{"formula": "the aqueous cleavage of the Al-O bond of Al(OH)F(H2O)-OAl(OH)2(H2O) (a cluster model of Al2O3) by H3PO4", "case": "3 further explicit waters, etchant at 1 mol/L, a path on which the metal first binds the new group", "xc": "ωB97M-V/SMD//B3LYP-D4", "remark": "this method missed its lab check; includes the metal's uptake of water; the metal may hold too few waters; forms with a further bridge, which can be much lower, were left out", "Gibbs free energy of the reactant complex relative to the separated reactants at 25 °C [kJ/mol]": -57.4, "free energy of the Al–O bond-forming transition state TS1 relative to the isolated reactants at 25 °C [kJ/mol]": -23.3, "ΔG(INT) relative to isolated reactants (bond unbroken, new metal-bound group other than H₂O, T = 25 °C) [kJ/mol]": -84.8, "ΔG(isolated reactants → transition state 2) for cleavage of the Al–O bond at 25 °C [kJ/mol]": -23.7, "G_rel of the product complex (25 °C, reference: infinitely separated reactants) [kJ/mol]": -72.1}
{"formula": "reaction of HF with Ga(OH)F(H2O)–OGa(OH)2(H2O) (model compound for Ga2O3) that cleaves the Ga–O linkage in aqueous solution", "case": "plus 3 explicit H2O, etchant conc. 1 M, route beginning with attachment of the incoming group to the metal", "xc": "r²SCAN-D4/SMD//B3LYP-D4", "remark": "this method missed its lab check; includes the metal's uptake of water; the metal may hold too few waters; forms with a further bridge, which can be much lower, were left out", "Gibbs free energy of the reactant complex relative to the separated reactants at 25 °C [kJ/mol]": -40.7, "activation free energy ΔG‡ from the isolated reactants to TS1 at 25 °C (H transfer with formation of the Ga-F bond) [kJ/mol]": -6.5, "G_rel of the product complex (25 °C, reference: infinitely separated reactants) [kJ/mol]": -38.8}
{"formula": "SiH3-SiH3 + F⁻ in water, Si-Si bond cleavage (cluster model of silicon)", "case": "with 2 extra explicit water molecules and 1 M etchant, via an associative route", "xc": "LC-ωPBE-D3(BJ)/SMD//B3LYP-D4", "remark": "this method missed its lab check", "Gibbs free energy of the reactant complex relative to the separated reactants at 25 °C [kJ/mol]": 32.3, "free energy of the Si–F bond-forming transition state TS1 relative to the isolated reactants at 25 °C [kJ/mol]": 50.2, "G_rel of the 1st intermediate (adduct, T = 25 °C, referenced to separated reactants) [kJ/mol]": 45.6, "Gibbs energy of the 2nd intermediate with respect to the infinitely separated reactants at 25 °C (bond ruptured, new group attached to the centre) [kJ/mol]": 97.7, "relative Gibbs energy of IM3 at 25 °C (bond broken, new group bound to the center, separated reactants = 0) [kJ/mol]": 91.1, "ΔG_TS4 relative to the sum of the isolated reactants (H transfer, T = 25 °C) [kJ/mol]": 84.7}
{"formula": "aqueous oxidation of the Si-Si bond of SiH2-SiH2 in the ring SiH2(SiH2)5 (a cluster model of amorphous silicon) by peracetic acid", "case": "3 additional explicit water molecules, 1 M etchant, single-step oxidation", "xc": "LC-ωPBE-D3(BJ)/SMD//B3LYP-D4", "remark": "this method missed its lab check", "Gibbs free energy of the reactant complex relative to the separated reactants at 25 °C [kJ/mol]": 27.6, "ΔGTS relative to separated reactants, 2 Si-O bond formations, Si-Si scission, O-O scission and transfer of 4 H, 25 °C [kJ/mol]": 137.8, "G_rel of the product complex (25 °C, reference: infinitely separated reactants) [kJ/mol]": -449.5}
{"formula": "Si-O bond-breaking step in wet etching of SiGe (modeled by the SiH(GeH3)2-OH cluster) by liquid water", "case": "3 additional explicit water molecules, pure water, associative mechanism", "xc": "ωB97M-V/SMD//B3LYP-D4", "remark": "this method missed its lab check", "Gibbs free energy of the reactant complex relative to the separated reactants at 25 °C [kJ/mol]": 13.0, "G(adduct intermediate) − G(separated reactants) at 25 °C [kJ/mol]": 90.1, "G_rel of the product complex (25 °C, reference: infinitely separated reactants) [kJ/mol]": 12.4}
{"formula": "H2O2-mediated In–O bond scission in the In2O3 model cluster In(OH)2(H2O)-OIn(OH)2(H2O) in water without cleavage of the etchant's O–O bond", "case": "plus 3 explicit H2O, etchant conc. 1 M, route beginning with attachment of the incoming group to the metal", "xc": "ωB97M-V/SMD//B3LYP-D4", "remark": "this method missed its lab check; includes the metal's uptake of water; the metal may hold too few waters; forms with a further bridge, which can be much lower, were left out", "Gibbs free energy of the reactant complex relative to the separated reactants at 25 °C [kJ/mol]": -50.1, "activation free energy ΔG‡ from the isolated reactants to TS1 at 25 °C (H transfer with formation of the In-O bond) [kJ/mol]": -26.1, "ΔG(INT) relative to isolated reactants (bond unbroken, new metal-bound group other than H₂O, T = 25 °C) [kJ/mol]": -53.0, "ΔG(isolated reactants → transition state 2) for cleavage of the In–O bond at 25 °C [kJ/mol]": -14.6, "G_rel of the product complex (25 °C, reference: infinitely separated reactants) [kJ/mol]": -22.9}
{"formula": "aqueous peroxyacetic-acid/HF oxidation of the Ge-Si bond in GeH3-SiH3 (a SiGe cluster model)", "case": "extra explicit H2O: 3, etchant: 1 M and preassociated, oxidation: single-step", "xc": "ωB97M-V/SMD//B3LYP-D4", "remark": "this method missed its lab check", "Gibbs free energy of the reactant complex relative to the separated reactants at 25 °C [kJ/mol]": 27.3, "transition-state Gibbs free energy relative to separated reactants, Ge-O and Si-O formation, Ge-Si and O-O cleavage and H transfer at 25 °C [kJ/mol]": 120.3, "G_rel of the product complex (25 °C, reference: infinitely separated reactants) [kJ/mol]": -413.2}
{"formula": "the aqueous cleavage of the Si-Si bond of SiH2-Si on an edge of a ten-atom cage cut from silicon and capped with H, as on a (100) face (a cluster model of silicon) by water (helped by H3PO4)", "case": "3 further explicit waters, etchant at 1 mol/L, direct path with no adduct", "xc": "r²SCAN-D4/SMD//B3LYP-D4", "remark": "this method missed its lab check", "Gibbs free energy of the reactant complex relative to the separated reactants at 25 °C [kJ/mol]": 36.6, "free energy of transition state TS1 above the separated reactants, Si-O formation, Si-Si breaking and transfer of 2 H, 25 °C [kJ/mol]": 125.7, "Gibbs free energy of the intermediate (bond cleaved, new group on the central atom) relative to the separated reactants at 25 °C [kJ/mol]": 106.1, "G(TS2, 2 H transfers) − G(separated reactants) at 25 °C [kJ/mol]": 109.1, "G_rel of the product complex (25 °C, reference: infinitely separated reactants) [kJ/mol]": -12.6}
{"formula": "reaction of HF with Si(OH)2F–OSiH3 (model compound for SiO2) that cleaves the Si–O linkage in aqueous solution", "case": "with 2 extra explicit water molecules and 1 M etchant, via an associative route", "xc": "r²SCAN-D4/SMD//B3LYP-D4", "remark": "this method missed its lab check", "Gibbs free energy of the reactant complex relative to the separated reactants at 25 °C [kJ/mol]": 11.2, "Gibbs free energy of the first transition state (Si-F bond formation and 2 H transfers) relative to the separated reactants at 25 °C [kJ/mol]": 36.8, "G_rel of the 1st intermediate (adduct, T = 25 °C, referenced to separated reactants) [kJ/mol]": 19.4, "ΔG of TS2 vs. separated reactants (H transfer, 25 °C) [kJ/mol]": 24.9, "Gibbs free energy of the second intermediate (adduct) relative to the separated reactants at 25 °C [kJ/mol]": 29.5, "free energy at 25 °C of the third activated complex (cleavage of the Si-O bond) with the separated reactants taken as zero [kJ/mol]": 34.8}
{"formula": "Si(OH)-Si bond at a vertex of a ten-atom silicon cage with H caps, as on Si(111), under aqueous H2O2/NH3 oxidation", "case": "extra explicit H2O: 3, etchant: 1 M and preassociated, oxidation: multistep", "xc": "ωB97M-V/C-PCM//B3LYP-D4", "remark": "this method missed its lab check", "Gibbs free energy of the reactant complex relative to the separated reactants at 25 °C [kJ/mol]": 18.9, "free energy of the Si–O bond-forming transition state TS1 relative to the isolated reactants at 25 °C [kJ/mol]": 51.2, "G_rel of the 1st intermediate (adduct, T = 25 °C, referenced to separated reactants) [kJ/mol]": 36.6, "Gibbs energy of the 2nd intermediate with respect to the infinitely separated reactants at 25 °C (bond ruptured, new group attached to the centre) [kJ/mol]": 62.4, "G_rel of the product complex (25 °C, reference: infinitely separated reactants) [kJ/mol]": -479.5}
{"formula": "Si-H bond oxidation by H2O2 together with F⁻ in water, with the Si(SiH3)F2-H cluster representing silicon", "case": "extra explicit H2O: 3, etchant: 1 M and preassociated, oxidation: multistep", "xc": "r²SCAN-D4/SMD//B3LYP-D4", "remark": "this method missed its lab check", "Gibbs free energy of the reactant complex relative to the separated reactants at 25 °C [kJ/mol]": 16.1, "activation free energy ΔG‡ from the isolated reactants to TS1 at 25 °C (H transfer with formation of the Si-O bond) [kJ/mol]": 24.1, "G(adduct intermediate) − G(separated reactants) at 25 °C [kJ/mol]": -2.5, "Gibbs energy of the second transition state relative to the separated reactants (Si-F forms, H-O forms, Si-H breaks, O-O breaks and H transfer, 25 °C) [kJ/mol]": 7.0, "G_rel of the product complex (25 °C, reference: infinitely separated reactants) [kJ/mol]": -471.3}
{"formula": "aqueous-phase Si-Si bond-breaking reaction of HF with Si(OH)3-Si(SiH3)(GeH3)2 (a model compound for SiGe)", "case": "with 3 extra explicit water molecules and 1 M etchant, via an associative route", "xc": "PBE0-D3(BJ)/SMD//B3LYP-D4", "remark": "this method missed its lab check", "Gibbs free energy of the reactant complex relative to the separated reactants at 25 °C [kJ/mol]": 9.4, "activation free energy ΔG‡ from the isolated reactants to TS1 at 25 °C (H transfer with formation of the Si-F bond) [kJ/mol]": 54.9, "G_rel of the 1st intermediate (adduct, T = 25 °C, referenced to separated reactants) [kJ/mol]": 39.0, "G_rel of the second TS (Si–Si bond rupture, 25 °C, zero at the isolated reactants) [kJ/mol]": 53.9, "Gibbs energy of the 2nd intermediate with respect to the infinitely separated reactants at 25 °C (bond ruptured, new group attached to the centre) [kJ/mol]": 35.9, "G_rel of the product complex (25 °C, reference: infinitely separated reactants) [kJ/mol]": -80.5}
{"formula": "aqueous cleavage of the Si-Ge bond of SiH2-Ge on an edge of a ten-atom cage cut from silicon and capped with H, as on a (100) face, with Si elsewhere (a cluster model of SiGe) by HF", "case": "with 3 extra explicit water molecules and 1 M etchant, via an associative route", "xc": "ωB97M-V/C-PCM//B3LYP-D4", "remark": "this method missed its lab check", "Gibbs free energy of the reactant complex relative to the separated reactants at 25 °C [kJ/mol]": 38.3, "activation free energy ΔG‡ from the isolated reactants to TS1 at 25 °C (H transfer with formation of the Si-F bond) [kJ/mol]": 95.6, "G_rel of the 1st intermediate (adduct, T = 25 °C, referenced to separated reactants) [kJ/mol]": 89.6, "Gibbs energy of the 2nd intermediate with respect to the infinitely separated reactants at 25 °C (bond ruptured, new group attached to the centre) [kJ/mol]": 97.2, "Gibbs free energy of TS3 (2 H transfers) relative to the separated reactants at 25 °C [kJ/mol]": 88.7, "G_rel of the product complex (25 °C, reference: infinitely separated reactants) [kJ/mol]": -12.1}
{"formula": "Si–H cleavage reaction of SiH(OH)2-H with OH⁻ in water", "case": "with 3 extra explicit water molecules and 1 M etchant, via an associative route", "xc": "DLPNO-CCSD(T)/CBS//B3LYP-D4 plus ωB97M-V/SMD solvation", "remark": "this method missed its lab check", "Gibbs free energy of the reactant complex relative to the separated reactants at 25 °C [kJ/mol]": -6.0, "free energy of the Si–O bond-forming transition state TS1 relative to the isolated reactants at 25 °C [kJ/mol]": 43.9, "G_rel of the 1st intermediate (adduct, T = 25 °C, referenced to separated reactants) [kJ/mol]": 1.3, "ΔG(isolated reactants → transition state 2) for cleavage of the Si–H bond at 25 °C [kJ/mol]": 38.3, "Gibbs energy of the 2nd intermediate with respect to the infinitely separated reactants at 25 °C (bond ruptured, new group attached to the centre) [kJ/mol]": 8.1, "ΔG(TS3, H transfer) vs. separated reactants at 25 °C [kJ/mol]": 11.7}
{"formula": "oxidation of the Si–Ge bond in Si(OH)3-GeH3 (a cluster model of SiGe) by aqueous H2O2 in the presence of F⁻", "case": "extra explicit H2O: 3, etchant: 1 M and preassociated, oxidation: multistep", "xc": "ωB97M-V/SMD//B3LYP-D4", "remark": "this method missed its lab check", "Gibbs free energy of the reactant complex relative to the separated reactants at 25 °C [kJ/mol]": 3.1, "free energy of the Si–F bond-forming transition state TS1 relative to the isolated reactants at 25 °C [kJ/mol]": 26.2, "G_rel of the 1st intermediate (adduct, T = 25 °C, referenced to separated reactants) [kJ/mol]": 16.1, "ΔG(isolated reactants → transition state 2) for cleavage of the Si–Ge bond at 25 °C [kJ/mol]": 27.4, "Gibbs energy of the 2nd intermediate with respect to the infinitely separated reactants at 25 °C (bond ruptured, new group attached to the centre) [kJ/mol]": -4.2, "Gibbs energy of the third transition state relative to the separated reactants (Ge-O forms, O-O breaks and H transfer, 25 °C) [kJ/mol]": 45.0}
{"formula": "aqueous reaction in which a water molecule, assisted by NH3, cleaves the Si-H bond of Si(OH)3-H", "case": "with 3 extra explicit water molecules and 1 M etchant, via an associative route", "xc": "ωB97M-V/SMD//B3LYP-D4", "remark": "this method missed its lab check", "Gibbs free energy of the reactant complex relative to the separated reactants at 25 °C [kJ/mol]": 22.2, "activation free energy ΔG‡ from the isolated reactants to TS1 at 25 °C (H transfer with formation of the Si-O bond) [kJ/mol]": 53.8, "G_rel of the 1st intermediate (adduct, T = 25 °C, referenced to separated reactants) [kJ/mol]": 44.6, "ΔG(isolated reactants → transition state 2) for cleavage of the Si–H bond at 25 °C [kJ/mol]": 76.8, "Gibbs energy of the 2nd intermediate with respect to the infinitely separated reactants at 25 °C (bond ruptured, new group attached to the centre) [kJ/mol]": 46.2, "ΔG(TS3, H transfer) vs. separated reactants at 25 °C [kJ/mol]": 47.9}